Simulation summary

SnPdZr [F-43m, #216], conduction-band electrons | HSE06 with spin–orbit coupling | S (900 K, doping 1e+18 cm⁻³): -174 μV/K | S (900 K, doping 1e+19 cm⁻³): -378 μV/K | S (900 K, doping 1e+20 cm⁻³): -276 μV/K | S (900 K, doping 1e+21 cm⁻³): -109 μV/K
InZnYSe₃ [Cmcm, #63], conduction-band electrons | r²SCAN with spin–orbit coupling | S (900 K, doping 1e+18 cm⁻³): -771 μV/K | S (900 K, doping 1e+19 cm⁻³): -573 μV/K | S (900 K, doping 1e+20 cm⁻³): -375 μV/K | S (900 K, doping 1e+21 cm⁻³): -181 μV/K
Zn₂InO₆P [C2/c, #15], p-type transport | r²SCAN with spin–orbit coupling | S (900 K, doping 1e+18 cm⁻³): 820 μV/K | S (900 K, doping 1e+19 cm⁻³): 622 μV/K | S (900 K, doping 1e+20 cm⁻³): 423 μV/K | S (900 K, doping 1e+21 cm⁻³): 226 μV/K
SnAg₂BaS₄ [I222, #23], conduction-band electrons | HSE06 with spin–orbit coupling | S (900 K, doping 1e+18 cm⁻³): -494 μV/K | S (900 K, doping 1e+19 cm⁻³): -299 μV/K | S (900 K, doping 1e+20 cm⁻³): -128 μV/K